We ran r2SCAN on r2SCAN+rVV10 geometries on a nonpolar o-phase (Pbcn) HfO2 (001) film with 5 layers of metal ions and vacuum on both sides (indices based on a 4.9 × 5.7 × 5.2 Å unit cell, bare surfaces) (remark: not checked against measurements) and found that its surface energy γ (mean of both faces) is 1.80 J/m², its relative energy with the bulk monoclinic (P21/c) phase set to zero is 722.6 meV per cation, its bulk energy difference ΔE, parent phase minus monoclinic (P21/c) phase is 92.7 meV per cation and its magnitude of the vacuum potential step across the slab is 0.00 eV.
We ran r2SCAN on r2SCAN+rVV10 geometries on a freestanding (001)-oriented ZrO2 thin film 12 cation layers thick, cut from the ferroelectric orthorhombic Pca2_1 phase (polar along c, F⁻ addition (positive face) paired with O-to-F exchange (negative face), 1 of each per cell, in-plane area 27 Å²) (remark: not checked against measurements) and found that its surface energy γ (mean of both faces, relative to the crystal and free HF and H2O at 0 K) is 1.00 J/m², its relative energy (references: monoclinic P21/c bulk, free HF and free H2O, 0 K) is 188.5 meV per cation, its bulk energy difference ΔE, parent phase minus monoclinic (P21/c) phase is 50.0 meV per cation and its vacuum level (VL) offset of the +P face with respect to the −P face is -0.66 eV.
We ran PBEsol on r2SCAN+rVV10 geometries on an m-Hf0.5Zr0.5O2 (-111) slab in vacuum (P21/c, 5 cation layers) (Hf and Zr alternating plane by plane, 2 surface O swapped one-for-one for NH on each side of a cell of area 44 Å²) (remark: not checked against measurements) and found that its surface energy γ (mean of both faces, relative to the crystal and free NH3 and H2O at 0 K) is 1.77 J/m², its relative energy (references: monoclinic P21/c bulk, free NH3 and free H2O, 0 K) is 486.0 meV per cation and its total-energy change per substitution of NH for O on the bare film, with uptake of NH3 and release of H2O (negative when energetically favoured) is 0.884 eV.